Calculations on Ni9Hf4Ti5 in No. 157 with SCAN (remark: doubtful: it includes the strain energy of another functional's geometry) yield a ΔH_f of -0.46 eV per atom.
Calculations on Cd-site Mg in chalcopyrite CdGeAs2 (site fraction 1/8) with PBEsol (remark: doubtful: the k-points may have missed a band edge, or a crossing of bands) yield a calculated E_gap (HOMO-LUMO) of 0.038 eV.
Calculations on Co4NiPd3 in No. 187 with PET-OMat-S (machine-learned potential) yield a polycrystalline shear modulus in the Voigt-Reuss-Hill approximation of 71.17 GPa, an E_Hill of 187.9 GPa, an elastic constant C11 of 274.7 GPa, an elastic constant C12 of 128.5 GPa, an elastic constant C13 of 117.2 GPa and an elastic constant C33 of 292.6 GPa.
Calculations on the (110) face of Co2PtNi2Al5 in No. 123 (6.0 Å thick) with vdW-DF2 yield a density of states within about 0.2 eV of the Fermi energy of 0.681 states/eV per atom.